With PBEsol, we obtain for Cs6AgAuO2 (space group P-6m2) (remark: doubtful) a harmonic mean of the directional hole effective masses of 1.374 m_0.